Calculated properties

## Ru(0001)-(1×1)-H with H in all fcc hollows, surface Ru atom (bonded to H and 12 Ru; 2.1 Å below the adsorbate-free surface's top heavy atom; one of 3 alike) beside adsorbed atomic Cl, coverage 0.99 per nm²
r2SCAN ΔSCF on r2SCAN+rVV10 geometries results
core-level Ru 3d5/2 binding energy (from the Fermi level, calibrated to one measured line): 280.07 eV
core-level Ru 3d5/2 binding-energy shift (relative to the substrate's own line): 0.08 eV
initial-state part of the Ru 3d5/2 shift (relative to the substrate's own line): 0.11 eV
final-state (screening) part of the Ru 3d5/2 shift (relative to the substrate's own line): -0.03 eV